{"formula": "L10 FePd", "sg": "#123", "case": "treated as non-magnetic", "xc": "LDA", "density of states within about 0.4 eV of the Fermi level [states/eV per atom]": 2.092, "energy relative to the ferromagnetic start [meV per Fe atom]": 520.8}
{"formula": "trigonal S4Se3Sn4Te", "sg": "#156", "case": "-1% [11-20] uniaxial strain", "xc": "LDA", "density of states within about 0.4 eV of the Fermi level [states/eV per atom]": 0.172}
{"formula": "Ga5AlN5P", "sg": "P3m1", "xc": "r2SCAN+D3(BJ)", "density of states within about 0.4 eV of the Fermi level [states/eV per atom]": 0.038}
{"formula": "monoclinic Mo2N3W", "sg": "#12", "case": "C2/m ordering, 33% unlike pairs", "xc": "PBEsol", "density of states within about 0.4 eV of the Fermi level [states/eV per atom]": 0.466}
{"formula": "orthorhombic ordered Sn0.3125Ge0.6875", "sg": "#25", "case": "(010) in-plane biaxial strain of +0.75%", "xc": "LDA", "density of states within about 0.4 eV of the Fermi level [states/eV per atom]": 0.068}
{"formula": "ScRh6C2Se2", "sg": "Pm", "xc": "rSCAN", "density of states within about 0.4 eV of the Fermi level [states/eV per atom]": 0.555}
{"formula": "trigonal C2Ge2NbSi3", "sg": "#156", "case": "under an applied pressure of 2 GPa", "xc": "LDA", "density of states within about 0.4 eV of the Fermi level [states/eV per atom]": 0.375}
{"formula": "orthorhombic CrSe4V", "sg": "#74", "xc": "r²SCAN", "density of states within about 0.4 eV of the Fermi level [states/eV per atom]": 0.584, "spin polarisation near the Fermi level [%]": 65.64, "largest spin moment on one atom [μB]": 2.773}
{"formula": "monoclinic Au3Pd5Sn8", "sg": "#6", "case": "at the lattice parameters of Au3Cu5Sn8", "xc": "PBEsol", "density of states within about 0.4 eV of the Fermi level [states/eV per atom]": 0.415}
{"formula": "tetragonal CoNi3Si8", "sg": "#139", "xc": "r²SCAN", "remark": "doubtful", "density of states within about 0.4 eV of the Fermi level [states/eV per atom]": 0.141}
{"formula": "trigonal In6NSb5", "sg": "#157", "xc": "PBEsol", "density of states within about 0.4 eV of the Fermi level [states/eV per atom]": 0.105}
{"formula": "monoclinic Se8Sn3Ti", "sg": "#12", "xc": "LDA", "remark": "doubtful", "density of states within about 0.4 eV of the Fermi level [states/eV per atom]": 0.254}
{"formula": "trigonal AuCuSn2", "sg": "#156", "case": "-1% [0001] uniaxial strain", "xc": "r2SCAN+D3(BJ)", "density of states within about 0.4 eV of the Fermi level [states/eV per atom]": 0.314}
{"formula": "hexagonal MnSb", "case": "ferromagnetic (10-10) planes stacked antiferromagnetically", "xc": "RPBE", "density of states within about 0.4 eV of the Fermi level [states/eV per atom]": 0.700, "largest spin moment on one atom [μB]": 3.113, "energy relative to the ferromagnetic start [meV per Mn atom]": 85.76, "observed": "MnSb (NiAs type, P63/mmc): ordered moment = 3.3 μB (powder, for Mn, 293 K, magnetic form factor extrapolated to zero scattering vector, neutron diffraction)"}
{"formula": "TaAsO", "sg": "P21/c", "xc": "PBEsol", "density of states within about 0.4 eV of the Fermi level [states/eV per atom]": 0.402}
{"formula": "monoclinic HfMo2N3", "sg": "#12", "case": "+1.6% [010] uniaxial strain", "xc": "WC", "density of states within about 0.4 eV of the Fermi level [states/eV per atom]": 0.361}
{"formula": "orthorhombic Hf3Pt2Si3", "sg": "#63", "xc": "r²SCAN", "density of states within about 0.4 eV of the Fermi level [states/eV per atom]": 0.373}
{"formula": "ZrMo3Fe3Sn6", "sg": "Cmm2", "case": "on the lattice of ZrMo3Fe3Ge6", "xc": "PBE", "density of states within about 0.4 eV of the Fermi level [states/eV per atom]": 0.640, "spin polarisation near the Fermi level [%]": -22.31, "largest spin moment on one atom [μB]": 2.015}
{"formula": "orthorhombic AlB5N3P3", "sg": "#38", "xc": "r2SCAN+D3(BJ)", "density of states within about 0.4 eV of the Fermi level [states/eV per atom]": 0.279}
{"formula": "monoclinic MoNbS5Te3W2", "sg": "#6", "case": "(001) in-plane biaxial strain of -3%", "xc": "r2SCAN+D3(BJ)", "density of states within about 0.4 eV of the Fermi level [states/eV per atom]": 0.349, "energy relative to the unstrained cell [meV/atom]": 22.71, "mean in-plane stress, positive in tension [GPa]": -6.032}
{"formula": "Cu3S4", "sg": "Fd-3m", "case": "on the lattice of Co3S4", "xc": "r²SCAN", "density of states within about 0.4 eV of the Fermi level [states/eV per atom]": 0.669}
{"formula": "L11 PdPt", "sg": "#166", "xc": "LAK", "remark": "doubtful", "density of states within about 0.4 eV of the Fermi level [states/eV per atom]": 1.445}
{"formula": "tetragonal MoN6Nb2Ti3", "sg": "#123", "xc": "r²SCAN", "density of states within about 0.4 eV of the Fermi level [states/eV per atom]": 0.501}
{"formula": "Ta5Hf3C8", "sg": "R-3m", "case": "on the lattice of Ta5Nb3C8", "xc": "r²SCAN", "density of states within about 0.4 eV of the Fermi level [states/eV per atom]": 0.246}